Simulation summary

1. MnZn2 in P4/mmm: GGA-PBEsol (remark: not the ground state; without LO-TO splitting) top zone-centre optical mode 293 cm⁻¹